Simulation summary

Q: What does ωB97M-V/SMD//B3LYP-D4 give for the third intermediate in the aqueous cleavage of the Si-Si bond of SiF3-SiH2F (a cluster model of silicon) by F⁻ (3 further explicit waters, etchant at 1 mol/L, associative path; at this point: with the bond broken and a new group on the center)?
A: The net atomic charge of the silicon centre from intrinsic atomic orbitals is 2.08 e, the intrinsic atomic orbital (IAO) charge of the departing silicon is 0.27 e and the new-bond Si–O Wiberg index is 0.60.